DFT results

Within r²SCAN+rVV10, the Cu_Ta defect (site 2 of 2) in tantalum triselenide (TaSe3) in P2_1/m (substituted fraction x = 1/8) is found to have a substitutional energy of 3.75 eV.
The Ag_Zn defect (next to 1 W, 5 Zn and 8 Zr) in Zr4WZn3 in P4/mmm (substituted fraction x = 1/12) was studied in r²SCAN+rVV10, where its substitutional energy equals 0.72 eV.
The Ca_Lu defect in hexagonal lutetium(III) hydride (substituted fraction x = 1/6) was studied in BEEF-vdW, where its substitutional energy equals 1.69 eV.
The Ga_Al defect in Cu2Sb-type manganese aluminum germanide in P4/nmm (substituted fraction x = 1/8) was studied in mBEEF (remark: doubtful: it includes the strain energy of another functional's geometry), where its substitutional energy equals 0.34 eV.
S substituting for F (site 1 of 3) in BaBOF3 in P21/c (1 in 24) was studied in DFT-HSE06, where its substitutional energy equals 6.03 eV.
Within PET-OMat-S (machine-learned potential), Co substituting for Fe (next to 4 Fe and 8 Ni) in Fe5Ni4 in I4/mmm (1 in 15) is found to have a substitutional energy of -0.17 eV.
The Si_Ge defect in orthorhombic magnesium germanium nitride (substituted fraction x = 1/8) was studied in PET-OMat-S (machine-learned potential), where its substitutional energy equals -2.31 eV.
Within MACE-MPA-0 (machine-learned potential), the Mo_Ge defect in inverse Heusler Fe2CoGe (substituted fraction x = 1/8) is found to have a substitutional energy of 0.90 eV.
The Ag_Hg defect in stannite-type Cu2HgSiTe4 (substituted fraction x = 1/5) was studied in DFT (LDA) (remark: doubtful: it includes the strain energy of another functional's geometry), where its substitutional energy equals 0.40 eV.
The S_Se defect in Sc2Se in P6_3/mmc (substituted fraction x = 1/8) was studied in DFT-PBEsol, where its substitutional energy equals -0.58 eV.
The P_Si defect (next to 3 C) in Ge2SiC in Pm (substituted fraction x = 1/6) was studied in DFT-PBEsol, where its substitutional energy equals 1.54 eV.
Within DFT-PBEsol, Sn substituting for In (next to 3 Cu, 3 In and 8 Ni) in Ni5Cu3In4 in P3m1 (1 in 12) is found to have a substitutional energy of -0.18 eV.
The P_Se defect (6-fold site) in As8Se3 in R-3m (substituted fraction x = 1/12) was studied in DFT-r2SCAN (remark: doubtful: it includes the strain energy of another functional's geometry), where its substitutional energy equals 0.35 eV.
Bi substituting for Hg in HgCN2 in P21/c (1 in 8) was studied in r²SCAN+rVV10, where its substitutional energy equals 0.11 eV.
The Hf_Pb defect in orthorhombic plumbous oxide (substituted fraction x = 1/16) was studied in rVV10, where its substitutional energy equals -2.59 eV.
Within DFT-PBEsol, the Ag_Cu defect (site 4 of 4) in Mo3Cu4Al4 in Cm (substituted fraction x = 1/12) is found to have a substitutional energy of 0.74 eV.
Within DFT-HSE06, the C_Ge defect (site 7 of 7) in SnSi6Ge7 in Cm (substituted fraction x = 1/21) is found to have a substitutional energy of 1.58 eV.
Within PET-MAD-S 1.6 (machine-learned potential), the Pd_Ru defect in RuAl5 in I4/mcm (substituted fraction x = 1/8) is found to have a substitutional energy of -0.16 eV.
Within PET-OMat-S+D3(BJ) (machine-learned potential), the S_N defect (site 1 of 3) in In2NP in P3m1 (substituted fraction x = 1/9) is found to have a substitutional energy of -1.88 eV.
The In_Ga defect in Ca5GaGe2 in I4/mcm (substituted fraction x = 1/4) was studied in DFT-r2SCAN, where its substitutional energy equals -0.32 eV.
Within DFT (LDA), the In_Ge defect (site 3 of 3) in Ca5Ge3O in Fmmm (substituted fraction x = 1/12) (remark: doubtful: it includes the strain energy of another functional's geometry) is found to have a substitutional energy of 0.49 eV.
The Al_Zn defect (site 3 of 3) in ordered Hg0.4Zn0.6S in Cm (substituted fraction x = 1/9) was studied in DFT-PBEsol, where its substitutional energy equals 0.02 eV.
F substituting for O (14-fold site) in Ba3GaO5 in I4/mcm (1 in 20) was studied in SevenNet-0 (machine-learned potential), where its substitutional energy equals -3.65 eV.
The Ge_Si defect in Mg3Si2 in P4/mbm (substituted fraction x = 1/16) was studied in DFT-HSE06, where its substitutional energy equals -0.24 eV.
The Cu_Mn defect (site 1 of 2) in YScMn2CSi2 in Cm (substituted fraction x = 1/8) was studied in PET-OMat-S (machine-learned potential), where its substitutional energy equals 0.86 eV.
The Bi_Te defect in MgY2Te4 in I4_1/amd (substituted fraction x = 1/16) was studied in DFT-PBEsol, where its substitutional energy equals 2.29 eV.
The Sb_Nb defect in palmierite-type Ba3Nb2O8 in R-3m (substituted fraction x = 1/4) was studied in DFT-PBEsol, where its substitutional energy equals 5.14 eV.
The Pt_Cu defect in PdCuAl2 in P4/mmm (substituted fraction x = 1/8) was studied in GAM (remark: doubtful: it includes the strain energy of another functional's geometry), where its substitutional energy equals -1.42 eV.
The Bi_Cd defect in ordered Cd0.2Zn0.8O in I-4m2 (substituted fraction x = 1/5) was studied in r²SCAN+rVV10, where its substitutional energy equals 1.43 eV.
The Sn_Ge defect in scandium monogermanide (ScGe) in C2/c (substituted fraction x = 1/14) was studied in DFT-r2SCAN, where its substitutional energy equals 0.73 eV.
Within DFT-r2SCAN, the P_Se defect in cobalt monoselenide (CoSe) in R3m (substituted fraction x = 1/15) is found to have a substitutional energy of -0.02 eV.
The Ni_Co defect in ScCo2ZnGe2 in P-3m1 (substituted fraction x = 1/12) was studied in DFT (LDA) (remark: doubtful: it includes the strain energy of another functional's geometry), where its substitutional energy equals -0.16 eV.